First-principles data

the reaction Rh(acac)(cod)* → Rh(acac)* + cod* on Rh(211) precovered with 11.2 B per nm² (1.78 nm² cell, acac: acetylacetonate, cod: 1,5-cyclooctadiene) was studied in harmonic transition-state theory on rev-vdW-DF2 (remark: this method missed its lab check on clean surfaces' barriers; the barrier may be far too high, as the path may not begin at the reactant's lowest pose; DFT didn't follow the whole path; may be too fast, as any rise to the separated fragments isn't counted), where its log10 γ at 300 °C, γ = reaction probability per gas-surface collision equals 0.0.
the reaction Si2H6* + F* → SiH3SiH2* + HF* on Si-terminated MnP-type RhSi(011) (axes b < a < c) precovered with 10.1 F per nm² (1.58 nm² surface supercell) was studied in r2SCAN+rVV10//rev-vdW-DF2 (remark: the same calculation in rev-vdW-DF2 missed its lab check on clean surfaces' barriers; the layer has a lower arrangement that the search missed; the barrier may be too high, as the path starts above the reactants' lowest state; the surface itself rearranges; the layer rearranges into a lower form than its reference; may include a further rebuilding of the surface; a lower path, on which other bonds change too, may exist; the clean surface was searched harder than the layer; the clean surface's value is doubtful), where its TS energy shift, covered minus clean surface, gas-referenced equals 2.23 eV.
Aluminum-site platinum (Pt(Al)) in AlN (aluminum nitride) (charge 0, spin 3/2, about C3v symmetry, nucleus: N with 4 Al at 1.88 to 1.90 Å, 4.8 Å from the atom with the most spin, mean of 9 alike) was studied in HSE06, where its Np↑ − Np↓ in the atom's PAW sphere equals 0.008 electrons.
The reaction O-H* + ZnEt2 → O-ZnEt* + C2H6 (first ligand exchange) on α-cristobalite SiO2(101) with 2.4 OTMS and 2.4 OH per nm² (1.63 nm² surface cell) was studied in transition-state theory on rev-vdW-DF2//r2SCAN+rVV10 (remark: r2SCAN+rVV10 missed its lab check on barriers), where its log10 k for the surface reaction of the adsorbed reactant (k in s⁻¹, 300 °C) equals 5.2 and its log10 k for the surface reaction of the adsorbed reactant (k in s⁻¹, 400 °C) equals 6.2.
A gain peak (mostly the bend of NH bonded to two Si; the higher in wavenumber of 2 such) in the infrared difference spectrum (after less before, reacting groups only, field normal to the surface, 20 cm-1 line width) of the step N-H* + B2H6 → N-B2H5* + H2 on β-Si3N4(0001) with NH2 and NH coverages of 6.0 and 6.0 nm⁻² (1.5 nm² supercell) was studied in r2SCAN+rVV10 (remark: such values missed their lab check in r2SCAN+rVV10; the product may have lower forms), where its harmonic frequency ω equals 1239 cm-1.
Within r2SCAN, a pair made of oxygen-site nitrogen and zinc-site copper (N(O)–Cu(Zn)) in ZnO (zinc oxide) (charge 0, Cs symmetry, atom: the defect's N, with 1 Cu and 3 Zn as neighbours) is found to have an ωE (stiffest axis, all other atoms clamped) of 568 cm-1, a single-atom vibrational frequency along the axis of intermediate stiffness with all other atoms frozen of 499 cm-1 and a single-atom vibrational frequency in the softest direction with all other atoms frozen of 492 cm-1.
Within binary-encounter-Bethe (BEB) theory on G0W0 levels//ωB97X-D3(BJ), gaseous SnCl4(NCMe) (name: (acetonitrile)tetrachlorotin) (remark: not checked against measurements) is found to have a total ionisation cross section σ_ion for 12 eV electrons of 0.270 Å², a total ionisation cross section σ_ion for 15 eV electrons of 3.34 Å², a total ionisation cross section σ_ion for 20 eV electrons of 8.99 Å², a total ionisation cross section σ_ion for 30 eV electrons of 16.7 Å², a total ionisation cross section σ_ion for 50 eV electrons of 22.7 Å² and a total ionisation cross section σ_ion for 70 eV electrons of 23.7 Å².
An F atom (bonded to W, and to Al of the surface; one of 3 alike) of intact adsorbed WF6 on bare Al(111) (coverage 0.91 per nm²) was studied in r2SCAN ΔSCF on r2SCAN+rVV10 geometries (remark: its lab check passed, but had no case like this; partly dissociated, with a bond stretched by over 18%; at best metastable, as a reacted form is lower), where its F 1s BE (vs. EF, one-point calibration to experiment) equals 685.07 eV.
Within PBEsol on rescaled r2SCAN geometries, an additional He atom in a-WSi2 (mean over cells, most stable site half filled in equilibrium with ideal He gas) (remark: not checked against measurements; a most stable site has a host atom moved to another place, and a lower one may have been missed; a learned potential made the glass) is found to have a common logarithm of the gas pressure p (bar) at 25 °C of 26.5, a common logarithm of the gas pressure p (bar) at 100 °C of 22.4 and a common logarithm of the gas pressure p (bar) at 400 °C of 15.1.
Within BEEF-vdW on rescaled rev-vdW-DF2 geometries, subsurface interstitial H under the Mo(111) surface (1.9 H atoms/nm², most stable site up to 2.15 Å deep) (remark: the same calculation in rev-vdW-DF2 missed its lab check on pure metals) is found to have a ΔE_abs for ½ H2(g) → H(abs) (exothermic negative) of 0.68 eV and a relative energy (on-surface hydrogen taken as zero) of 1.15 eV.
Within one-shot HSE06 on r2SCAN+rVV10 orbitals and geometries, an isolated slab with 6 metal-atom layers built from bulk ferroelectric Pca21 ZrO2 in the (111) orientation (c-polarized, +P face with 1 extra OH⁻ and −P face with 1 extra H⁺, doped 1 Sr for Zr with 1 O vacancy per 46 Å² cell, dopants at the +P surface) (remark: the same calculation in r2SCAN+rVV10 missed its lab check; includes a lasting rearrangement of the host; the doped film is only metastable with the dopants in the middle) is found to have a ΔE_seg from the slab center, negative if favorable of -2.828 eV per Sr.
Within HSE06, a pair made of a vacancy on the hafnium sublattice and silicon on the hafnium site (V(Hf)–Si(Hf)) in hafnon (hafnium silicate) (charge -1, spin 1/2, about C1 symmetry, nucleus: Si with 4 O at 1.61 to 1.70 Å, 1.7 Å from the atom with the most spin) (remark: the isotropic part lacks core polarization) is found to have a weakest principal silicon-29 hyperfine coupling of 30.6 MHz, a median-magnitude eigenvalue of A(²⁹Si) of 33.3 MHz and a ²⁹Si principal hyperfine coupling constant of largest magnitude of 34.2 MHz.